A surface Al atom (bonded to 3 N and F; 1.8 Å below the adsorbate-free surface's top heavy atom) beside reacted AlMe2Cl (split into C2H6Al (on Al and F) and Cl (on Al)) on F-covered AlN(0001) (3 F per 4 topmost Al) (adsorbed at an areal density of 1.00/nm²) was studied in r2SCAN on r2SCAN+rVV10 geometries (remark: the slab has an unscreened polarization field; other products may be lower), where its ground-state q_Bader(Al) equals 2.43 e and its QTAIM charge of Al in the presence of the core hole, including the hole's charge equals 2.69 e. Within r2SCAN ΔSCF on r2SCAN+rVV10 geometries, a C atom (bonded to 3 H and N; one of 8 alike) of intact adsorbed Zr(NMe2)4 on amorphous HfO2 bearing 6.7 OH groups per square nanometer (adsorbed at an areal density of 0.84/nm²) (remark: not checked against measurements; one small patch, and a learned potential made the glass; at best metastable, as a reacted form is lower; a bond of the surface opens) is found to have a ΔBE(C 1s) relative to C bound to 3 H and N in Zr(NMe2)4(g) of -0.48 eV, a C 1s core-level shift in the initial-state approximation, referenced to C with 3 H and one N as bonded neighbors in gaseous Zr[N(CH3)2]4 of 0.27 eV and a final-state (screening) part of the C 1s shift (relative to C bonded to 3 H and N in gaseous Zr(NMe2)4) of -0.75 eV. Within transition-state theory on r2SCAN-D4//PBE0-D3(BJ), the gas-phase reaction SbH2(NHtBu) → SbH + tBuNH2 (remark: not checked against measurements; the products need a change of spin) is found to have a log10[k∞(200 °C)/s⁻¹] of -4.7, a log10[k∞(300 °C)/s⁻¹] of -1.5 and a log10[k∞(400 °C)/s⁻¹] of 0.7. Within GGA-PBEsol, lanthanum-doped wurtzite AlN (33.3% of cation sites) (film orientation (0001), +2% biaxial strain, single quasi-random Al32La16N48 supercell, mono-domain) (remark: not checked against measurements) is found to have an elastic stiffness coefficient c11 (Voigt notation) of 174 GPa, an elastic stiffness coefficient c12 (Voigt notation) of 96 GPa, an elastic stiffness coefficient c13 (Voigt notation) of 96 GPa, an elastic stiffness coefficient c33 (Voigt notation) of 212 GPa and an elastic stiffness coefficient c44 (Voigt notation) of 47 GPa. Within HSE06 on r2SCAN+rVV10 geometries, antipolar orthorhombic (Pbca) ZrO2 with Ni on 9.38% of the cation sites and compensating vacancies on 4.69% of the O sites (stress-free, one quasi-random Zr29Ni3O61 cell) (remark: not checked against measurements) is found to have a total energy difference with respect to the polar Pca2_1 polymorph of -12.0 meV per formula unit. Trimethylaluminium adsorbed on a full inhibitor layer of butanethiol (bound by BuSH → C4H9* + S* + ½ H2; 2.7 per nm²) on clean tungsten (110) surface (1.48 nm² supercell, gas pressure 10 Pa) was studied in transition-state theory on rev-vdW-DF2//r2SCAN+rVV10 (remark: not checked against measurements; with estimated vibrations), where its lg θeq for molecular adsorption at 250 °C, with no reactions considered equals -6.7. Within PBEsol on rescaled r2SCAN geometries, an unsupported (111) film with a thickness of 1.11 nm, made of iridium (Ir) (space group Fm-3m, No. 225) (5-atomic-layer slab, ordered F adsorption on the top side at a coverage of 7.8 × 10¹⁴ atoms/cm², conduction along [1-21] at 300 K) (remark: not checked against measurements) is found to have a Sharvin conductance per width GSh/W at a Fermi-level offset of -0.2 eV of 21.9 G₀/nm, a Sharvin conductance per width GSh/W at a Fermi-level offset of -0.1 eV of 23.3 G₀/nm, a Sharvin conductance per width GSh/W at a Fermi-level offset of +0.1 eV of 20.1 G₀/nm and a Sharvin conductance per width GSh/W at a Fermi-level offset of +0.2 eV of 20.9 G₀/nm. Within r2SCAN on HSE06 geometries, Cu replacing Al (Cu_Al) in corundum (aluminium oxide) (charge -1, spin 1/2, about C1 symmetry, nucleus: O with 3 Al at 1.83 to 1.94 Å and 1 Cu at 1.92 Å, 1.92 Å from the atom with the most spin, mean of 2 alike) (remark: in a test radical the isotropic part was over 25% off the all-electron value) is found to have a ¹⁷O Fermi contact term of -47.7 MHz and a uniaxial hyperfine constant b of the oxygen-17 nucleus (A∥ = a + 2b) of -15.8 MHz. Within RPBE//rev-vdW-DF2, the reaction MoO(OH)Br2* + H* → MoOBr2* + H2O* on Mo/N-terminated β-Mo2N(001) (remark: this method puts whole depositions too far uphill) is found to have a reaction energy at infinite separation of the adsorbed species of 1.29 eV. Within harmonic transition-state theory on RPBE//rev-vdW-DF2, the loss of one H atom from adsorbed SiH4 to the Ru(10-11) surface, leaving SiH3* and H* (remark: a stray imaginary mode, so a lower structure may lie near; it probably has a faster way to split; no saddle was found on the path; further bonds break past the saddle) is found to have a log₁₀(k_−1/s⁻¹), reverse step, per site with θ = 1 for each reacting adsorbate, T = 300 °C of 6.4 and a log10 of the reaction probability per gas-surface collision at 300 °C of 0.0. Within r2SCAN meta-GGA, a vacancy of O next to interstitial H in α-quartz SiO2 (space group P3221) (charge -1, C1 symmetry, local vibrational mode: the 2nd highest of 2, in a phonon gap) is found to have a fraction of the mode's kinetic energy localized on the defect's H atom of 0.32, a mode kinetic energy fraction on the larger contributor of 2 nearby O atoms of 0.26, a mode kinetic energy fraction on the larger contributor of 2 nearby Si atoms of 0.12, a mode kinetic energy fraction on the smaller contributor of 2 nearby O atoms of 0.10, a mode kinetic energy fraction on the smaller contributor of 2 nearby Si atoms of 0.07 and a squared amplitude of the normalized mass-weighted eigenvector on a Si atom 1.53 Å from the defect H of 0.02. Within ωB97M-V/SMD//B3LYP-D4, the aqueous cleavage of the Si-O bond of Si(OH)F2-OSi(OH)3 (a cluster model of SiO2) by OH⁻ (3 further explicit waters, etchant at 1 mol/L, associative path) (remark: this method missed its lab check) is found to have an E_elec(RC) rel. to isolated reactants of -139.3 kJ mol⁻¹, a TS1 electronic energy relative to infinitely separated reactants (Si-O bond forming, H transferring) of -104.9 kJ mol⁻¹, an electronic energy of the adduct intermediate relative to the separated reactants of -163.9 kJ mol⁻¹, a second-step (Si–O bond scission) transition-state electronic energy relative to the reactants at infinite separation of -89.9 kJ mol⁻¹ and a ΔE_elec of the product complex vs. separated reactants of -151.6 kJ mol⁻¹. Within PBE0-D3(BJ)//ωB97X-D3(BJ), the ligand redistribution WOCl4(g) + Zn(C2H5)2(g) → WO(C2H5)Cl3(g) + Zn(C2H5)Cl(g) (remark: not checked against measurements) is found to have a 298 K reaction enthalpy of -73.6 kJ mol⁻¹. Within r2SCAN+rVV10//rev-vdW-DF2, AlHI(ads) → AlH(ads) + I(ads) on Al3Sc(111) with mixed Al/Sc termination (remark: the same calculation in rev-vdW-DF2 missed its lab check) is found to have an activation energy from the adsorbed reactant of 0.11 eV. Within scalar-relativistic LDA, the isolated neutral Ga–Sn diatomic system (for the lowest-energy unrestricted determinant found) (remark: unlike r2SCAN's) is found to have a net number of unpaired spins at a separation of 0.35 Å of 3. Antisite mixing between the sublattices of moly disilicide (MoSi2) (space group I4/mmm, No. 139) (chemical long-range order 0.76 on a scale from 0 for random to 1 for ordered) was studied in GGA-PBEsol, where its rms displacement u_rms of atoms from their lattice sites equals 0.28 Å and its largest principal strain against the perfect crystal at equal volume (in any cell, uncertain by up to 2 points) equals 2.0 %. Within rev-vdW-DF2, gaseous NbF5 in the saturated vapor over solid Nb4F20 (molecular crystal, space group C2/m, 1 formula unit per primitive cell) (remark: this method missed its lab check on differences between like compounds; melting and decomposition are ignored; this functional's sublimation energies depend on the pseudopotentials) is found to have a mol. frac. at temp. where VP is 1 Torr of 0.18. wurtzite Al0.67Sc0.33N carrying Zn on the cation sublattice at 4.17% site occupancy and O on the anion sublattice at 4.17% site occupancy (no applied stress, one SQS realization with cell contents Al30Sc16Zn2N46O2) was studied in HSE06 hybrid DFT, where its longitudinal acoustic velocity along c (open circuit) equals 8.53 km/s. Within r2SCAN + spin-orbit coupling, intermetallic MgGa (space group I4_1/a, No. 88) (cell and coordinates from the r²SCAN meta-GGA) is found to have a product of bulk resistivity and electron mean free path for current along a, with constant mean free path of 14.4 ×10⁻¹⁶ Ω m², a c-axis ρ₀λ figure of merit in the constant-mean-free-path approximation of 24.2 ×10⁻¹⁶ Ω m² and a product of bulk resistivity and electron mean free path ρ0λ (constant λ, conductivity averaged over directions) of 16.7 ×10⁻¹⁶ Ω m². Within GGA-PBEsol, LuNiGa4 (space group Cmcm) (r2SCAN structure, axes a < c < b) is found to have a ballistic-limit conductance per cross-sectional area, current crossing the (111) plane of 0.536 ×10¹⁵ S/m². The reaction N-H* + Ru(cymene)(chd) → N-Ru(chd)(cymene·H)* (Ru(cymene)(chd) = (1,3-cyclohexadiene)(p-cymene)ruthenium) on amorphous Si3N4 surface with 4.3 NH2 nm⁻² and 4.3 NH nm⁻² (1.16 nm² supercell, gas pressure 10 Pa) was studied in transition-state theory on optB88-vdW//r2SCAN+rVV10 (remark: r2SCAN+rVV10 missed its lab check on sticking probabilities; a lower path may exist; crowded by its periodic images; its edge-sharing tetrahedra may be unusually reactive; one patch of a glass that a learned potential made; the product can fall back, so it assumes a further step that takes 1 s; the saddle may be that of another motion; the slab has a lower form; with estimated vibrations), where its log10(r_net / s⁻¹) per site at 150 °C, competing reactions neglected equals -16.5, its log10(r_net / s⁻¹) per site at 250 °C, competing reactions neglected equals -16.2, its log10(r_net / s⁻¹) per site at 350 °C, competing reactions neglected equals -16.0 and its log10(r_net / s⁻¹) per site at 450 °C, competing reactions neglected equals -15.8. Within r2SCAN on HSE06 geometries, a H interstitial defect paired with Cl replacing C (H_i–Cl_C) in 4H-carborundum (4H polytype, charge +1, spin 1/2, on the quasi-cubic site of C, about C1 symmetry, nucleus: Cl with 4 Si at 2.21 to 2.51 Å, part of the defect, 2.51 Å from the atom with the most spin) (remark: the sign means little, as η is near 1) is found to have an eQV_zz/h for ³⁵Cl of 15.4 MHz. Cu replacing Ru (Cu_Ru) in ruthenium monoaluminide (RuAl) (space group Pm-3m, No. 221) was studied in PBEsol + defect scattering theory (remark: not checked against measurements), where its residual resistivity increase per at.% of defects, dilute limit equals 3.60 μΩ cm per at.%. the [1-10]-axis Σ17 (334) STGB in Si (A4, diamond structure) was studied in r2SCAN meta-GGA (remark: may depend on the cell's size), where its minimum Si-Si distance equals 2.28 Å. an extra Ru atom in FSG dielectric (SiOF) (7% F) (+2 charge state, Fermi level at the middle of the gap, averaged over supercells using the most stable site in each) was studied in DD-PBE0 on r2SCAN geometries (remark: not checked against measurements; the glass is a bond-switching model), where its formation energy with μ_Ru set to the energy of an isolated Ru atom equals -0.73 eV. Within r2SCAN ΔSCF, a H interstitial defect (H_i) in ordered Hf0.5Zr0.5O2 (space group Pc, No. 7) (polar orthorhombic phase, Hf and Zr in alternate (001) planes, charge -1, atom: Hf with 1 H at 2.02 Å and 7 O at 2.07 to 2.40 Å, 2.0 Å from the defect) (remark: such values missed their lab check, which had only other elements; the frozen core may make Hf's shifts 10 to 20% too large) is found to have a Hf 4f core-level binding energy shift from the defect-free crystal of -0.26 eV, an initial-state Hf 4f binding-energy shift with respect to the pristine crystal of -0.11 eV and a ΔEB(Hf 4f) due to final-state effects (vs. the pristine host) of -0.15 eV. Within HSE06-D3(BJ)//r2SCAN+rVV10, the ligand transfer O* + MoF6 → O-MoF5* + F*, which hands F to a top Ga atom (originally bonded to 3 O) on unmodified β-Ga2O3(010) surface (lateral cell area of 1.37 nm²) (remark: not checked against measurements; a surface atom is also pulled from its site; the surface is metastable, as it has a lower form) is found to have a pre-reaction adsorption energy, negative for a bound state of -2.97 eV. The reaction O-H* + HfCl4 → O-HfCl3* + HCl at a full inhibitor layer of butanethiol (bound by BuSH + OH* → C4H9S* + H2O; 4.1 per nm²), less one molecule per cell, on a-MoO3 with 4.1 OH/nm² (Mo native oxide model) (lateral cell area: 1.46 nm²) was studied in r2SCAN+rVV10 (remark: not checked against measurements; one patch of a glass that a learned potential made; the separated products may be too high), where its reaction energy including product desorption, relative to the separated reactants equals -0.15 eV. Within GGA-PBEsol, scandium-doped wurtzite AlN (41.7% of cation sites) with dopants only in alternate basal planes (stress: 0, cell: Al28Sc20N48, polarization switching: homogeneous, path: via layered hexagonal) is found to have a half of the polarisation reversal 2P_s along the c-axis of 108.3 μC cm⁻². A Zn atom (bonded to 4 O at 1.92 to 2.06 Å) in amorphous InGaZnO4 (cooled at 270 K/ps) (defect-free, quenched sample 1) was studied in HSE06 on r2SCAN geometries (remark: such values missed their lab check; a learned potential made the glass), where its ⁶⁷Zn NMR quadrupolar coupling parameter C_Q equals 18.4 MHz. Within ωB97M-V//ωB97X-D3(BJ), the abstraction SiH4(g) + H(g) → SiH3(g) + H2(g) is found to have a 298 K reaction enthalpy of -44.1 kJ mol⁻¹, a Gibbs free energy change for the reaction at 100 °C and 1 bar of -54.7 kJ mol⁻¹, a Gibbs free energy change for the reaction at 200 °C and 1 bar of -57.7 kJ mol⁻¹, a Gibbs free energy change for the reaction at 300 °C and 1 bar of -60.7 kJ mol⁻¹ and a Gibbs free energy change for the reaction at 400 °C and 1 bar of -63.6 kJ mol⁻¹. Within B3LYP-D4/C-PCM, the first transition state in the aqueous cleavage of the Ge-Ge bond of Ge(GeH3)(OH)2-GeH3 (a cluster model of germanium) by HF2⁻ (3 further explicit waters, etchant at 1 mol/L, associative path; at this point: Ge-F forms) is found to have a germanium–germanium separation along the bond to the leaving group of 2.439 Å, an imaginary frequency magnitude of 64 cm^-1, an internuclear distance of the nascent Ge–F bond of 2.651 Å and an angle between the forming bond and the leaving-group bond of 82 deg.